First-principles data

Formula	Space group	System	Method	Remark	Result
gas-phase DEA reaction CClBr₂I + e⁻ → CClBr₂⁻ + I	-	-	PBE0-D3(BJ)//ωB97X-D3(BJ)	not checked against measurements	thermochemical onset at 0 K -0.51 eV
amorphous mixed oxide of indium, gallium and zinc in the atomic proportions 1:3:6	-	O atom (bonded to 1 In, 1 Ga and 1 Zn at 1.86 to 2.12 Å), quenched sample no. 1, free of defects	LAK on r2SCAN geometries	such values missed their lab check; a learned potential made the glass	nuclear quadrupole coupling constant C_Q of ¹⁷O 4.74 MHz
gaseous PH(NMe2)	-	name: (dimethylamido)hydridophosphorus	ωB97X-D3(BJ)	-	ZPVE 2.484 eV
vacancy-compensated Ba-doped HfO₂ in the antipolar Pbca structure, 3.12% Ba on cation sites, 1.56% V_O on O sites	-	epitaxial constraint: polar phase (111), biaxial strain +2%, orientation of lowest energy for this phase, 1 SQS, Hf₃₁BaO₆₃	r2SCAN+rVV10	not checked against measurements	relative energy (polar Pca2_1 film = 0) -7.7 meV per formula unit
amorphous InGaZnO₄ with a low mass density of 5.24 g cm⁻³	-	In atom (with a share of the trapped electrons; neighbours O at 2.15, 2.29, 2.31 and 2.54 Å; nearest metal In at 2.86 Å; 3.44 Å from the defect) at interstitial H (charge -1; as a hydroxyl; nearest metals In at 2.6 Å, Zn at 2.6 Å, Ga at 3.0 Å, Ga at 3.0 Å and Ga at 3.1 Å)	r2SCAN ΔSCF	not checked against measurements; a learned potential made the glass; metals trap two of the electrons, and in HSE06 such forms are almost never as stable as charge +1; without the cell's charged background, about 0.2 eV higher per unit of positive charge	ΔE_B(In 3d) with respect to the pristine-film In average -0.22 eV
a-SiO₂ slab with 4.1 surface OH per nm²	-	reaction MoF6 → MoF5* + F* at a full inhibitor layer of acetylacetone (enol) (bound by Hacac → C5H7O2* + H*; 0.7 per nm²), lateral cell area 1.45 nm², under 10 Pa of gas	transition-state theory on rev-vdW-DF2//r2SCAN+rVV10	not checked against measurements; from a constrained structure, not a true saddle; one patch of a glass that a learned potential made; the slab has a lower form; with estimated vibrations	log10(k/s⁻¹) from the adsorbed state at 400 °C 4.9
amorphous mixed oxide of indium, gallium and zinc in the atomic proportions 4:2:3	-	O atom (bonded to 2 In and 2 Zn; 2.97 Å from the defect) at an O vacancy (charge 0; the missing O was bonded to 2 In, 1 Ga and 1 Zn; nearest metals In at 1.7 Å, Zn at 1.9 Å, In at 2.5 Å, Ga at 2.6 Å and Zn at 3.5 Å)	LAK on r2SCAN geometries	such values missed their lab check; a learned potential made the glass; it may ionize in a larger cell	nuclear quadrupole coupling constant C_Q of ¹⁷O -2.24 MHz
bare (111) face of copper	-	reaction [C6H6N]* + Hf(OiPr)4 → OiPr* + [C6H6N]Hf(OiPr)3 (Hf(OiPr)4 = tetraisopropoxohafnium) at a full inhibitor layer of aniline (bound by aniline → C6H6N* + ½ H2; 5.4 per nm²), less one molecule per cell,, 1.48 nm² supercell	rev-vdW-DF2//r2SCAN+rVV10	not checked against measurements; a surface atom is drawn up, over an unknown barrier; an inhibitor lifts off the surface, over an unknown barrier; from a constrained structure, not a true saddle	E_TS relative to the separated reactants 2.06 eV; reaction barrier from the adsorbed state 2.85 eV
wurtzite AlN with Si on 4.17% of the cation sites and C on 4.17% of the anion sites	-	stress-free, one quasi-random Al46Si2C2N46 cell, single domain	r2SCAN+rVV10	not checked against measurements	piezoelectric stress coefficient e33 1.52 C/m2; piezoelectric stress coefficient e31 -0.59 C/m2; piezoelectric stress coefficient e15 -0.30 C/m2; e31,eff of a substrate-clamped thin film -1.01 C/m2
bare Ir(111)	-	surface Ir atom (bonded to 9 Ir, and to In of the adsorbate; level with the adsorbate-free surface's top heavy atom; one of 3 alike) beside reacted InMe3 (split into CH3In (on Ir) and 2 × CH3 (on Ir)), coverage 0.98 per nm²	r2SCAN on r2SCAN+rVV10 geometries	other products may be lower	Bader atomic charge q(Ir) in the electronic ground state -0.22 e; Bader atomic charge q(Ir) in the core-hole final state, hole charge counted -0.35 e; initial-state Ir 4f7/2 CLS range over like atoms (max − min) 0.05 eV
NaCl-type MgO with 4 Be substituted for Mg per 16 formula units	-	single SQS, (001) film under +1% biaxial strain, space group P1, pseudocubic axes a ≤ b	PBEsol on r2SCAN+rVV10 geometries	this method missed its lab check	aa component of the electronic dielectric tensor 3.18; electronic dielectric constant ε_∞ along b 3.19; c-axis electronic dielectric constant 3.16
Si-I	-	Nb in an interstitial position (Nbᵢ), charge +1, spin 1, about C3v symmetry, nucleus: Si with 4 Si at 2.33 to 2.44 Å and 1 Nb at 2.49 Å, 2.49 Å from the atom with the most spin, mean of 3 alike	PBEsol on HSE06 geometries	sensitive to the k-mesh; the isotropic part lacks core polarization	isotropic hyperfine interaction with the ²⁹Si nucleus -2.99 MHz; axial spin-dipolar term b of the ²⁹Si A-tensor (A∥ = a_iso + 2b) 0.74 MHz
Gd,Ce-codoped polar orthorhombic (Pca2_1) Hf₀.₅Zr₀.₅O₂ with Gd on 12.5% and Ce on 6.25% of the cation sites and compensating vacancies on 3.12% of the O sites	-	mechanically free, single Hf₁₃Zr₁₃Gd₄Ce₂O₆₂ SQS, monodomain, long axis as 1, polarization as 3, sign of P taken from the fluorite reference	r2SCAN+rVV10	not checked against measurements; the polar phase is strongly distorted; a more distorted form of the stress-free polar phase is lower; functionals disagree widely	piezoelectric stress coefficient e33 -1.20 C/m2
wurtzite AlN:Be (18.8% of cation sites) with compensating N vacancies (6.25% of N sites)	-	no applied stress, one SQS realization with cell contents Al₃₉Be₉N₄₅	r2SCAN+rVV10	this method missed its lab check	kt² 6.8 %
conversion of adsorbed MoF₅ and adsorbed SiI₃ into adsorbed MoF₄ and adsorbed SiFI₃ on Si-terminated Mo₃Si(110)	-	-	harmonic transition-state theory on RPBE//rev-vdW-DF2	-	log10 of the forward reaction rate per site in s⁻¹ at unit coverages and 200 °C -2.1; log10 of the forward reaction rate per site in s⁻¹ at unit coverages and 300 °C 0.5; log10 of the forward reaction rate per site in s⁻¹ at unit coverages and 400 °C 2.3
LuTl3	Pm-3m	r2SCAN structure	PBEsol + Boltzmann transport with a constant mean free path	the same calculation in r2SCAN missed its lab check	n_H(295 K) from the magnitude of the mean Hall coefficient 79.8 ×10²² cm⁻³; Hall mobility at 295 K divided by the mean free path in nm 0.0739 cm²/Vs
zinc-blende Si₀.₅Ge₀.₅	-	W in an interstitial position (Wᵢ), ordered alloy, lowest-energy configuration for each charge state	HSE06	not checked against measurements	Ω_rel at q = 0 4.3 Å3; slope of the defect formation energy versus biaxial strain in the (001) plane (tensile positive) for charge state 0 -30 meV/%; formation energy change per unit tensile strain under [110] uniaxial stress, defect charge 0 -14 meV/%
gaseous AlMe(OH)	-	name: hydroxo(methyl)aluminium	ωB97M-V//ωB97X-D3(BJ)	-	ΔE for cation relaxation from the neutral equilibrium structure -0.88 eV; negative-ion energy change on relaxing from the neutral's geometry -0.23 eV
polar orthorhombic (Pca21) HfO2 with La on 12.5% of the cation sites and compensating vacancies on 3.12% of the O sites	-	(001) film at 0% biaxial strain, one quasi-random Hf28La4O62 cell	r2SCAN+rVV10	-	mean Born charge of lanthanum 4.25 e; mean Born charge of hafnium 5.16 e; mean Born charge of oxygen -2.60 e
m-HfO₂	-	Ti in an interstitial position (Tiᵢ), charge -1, spin 1/2, about C1 symmetry, nucleus: O with 4 Hf at 2.10 to 2.25 Å, 3.24 Å from the atom with the most spin	r2SCAN on HSE06 geometries	in a test radical the isotropic part was over 25% off the all-electron value	¹⁷O hyperfine coupling (A_xx + A_yy + A_zz)/3 -19.5 MHz; ¹⁷O dipolar hyperfine coupling T (A∥ = a_iso + 2T) -3.89 MHz
cubic BAs	F-43m	Ga on B's site, neutral, 1e20 defects/cm³	HSE06 (partly with r2SCAN force constants) + T-matrix and Boltzmann transport	the same calculation in r2SCAN missed its lab check	average inverse relaxation time for phonon-defect scattering at 1.5 THz (force-constant change ΔK only) 0.083 ns⁻¹; average inverse relaxation time for phonon-defect scattering at 2 THz (force-constant change ΔK only) 0.28 ns⁻¹; average inverse relaxation time for phonon-defect scattering at 3 THz (force-constant change ΔK only) 2.1 ns⁻¹; average inverse relaxation time for phonon-defect scattering at 4 THz (force-constant change ΔK only) 23 ns⁻¹; average inverse relaxation time for phonon-defect scattering at 6 THz (force-constant change ΔK only) 50 ns⁻¹; average inverse relaxation time for phonon-defect scattering at 8 THz (force-constant change ΔK only) 20 ns⁻¹
O₂/Pt(111)	-	-	r2SCAN+rVV10//rev-vdW-DF2	the same calculation in rev-vdW-DF2 missed its lab check on binding energies	harmonic free energy of adsorption at 10 Pa and 200 °C 0.30 eV; harmonic free energy of adsorption at 10 Pa and 300 °C 0.55 eV; harmonic free energy of adsorption at 10 Pa and 400 °C 0.80 eV
hydroxylated α-Al₂O₃(0001) surface (15.3 bridging OH nm⁻²)	-	reaction O-H* + (O)2MoF4* → (O)3MoF3* + HF (later ligand exchange; following O-H* + MoF6 → O-MoF5* + HF and then O-H* + O-MoF5* → (O)2MoF4* + HF; the grafted Mo is bonded to two O and one OH of the surface), 1.37 nm² surface cell	rev-vdW-DF2//r2SCAN+rVV10	not checked against measurements	reaction energy ΔE_r to the isolated products 0.86 eV; reaction energy including product desorption, at the best site found -0.11 eV; ΔE_r to the adsorbed product state, prior to desorption 0.24 eV; desorption energy of the gaseous product 0.61 eV
Ru(acac)3* decomposition to Ru(acac)2* and acac* over Ru(10-11)	-	acac: acetylacetonate	harmonic transition-state theory on optB88-vdW//rev-vdW-DF2	the same calculation in rev-vdW-DF2 missed its lab check on barriers	log₁₀(k_−1/s⁻¹), reverse step, per site with θ = 1 for each reacting adsorbate, T = 300 °C 3.8; log10 of the reaction probability per gas-surface collision at 300 °C 0.0